DFT results

[DFT (r2SCAN)] Ti2CN [P4/mmm]: attenuation length at a wavelength of 30.4 nm from time-dependent DFT = 11.7 nm, attenuation length at a wavelength of 58.4 nm from time-dependent DFT = 5.6 nm, R(30.4 nm) from TDDFT = 1.18 %, R(58.4 nm) from TDDFT = 21.4 %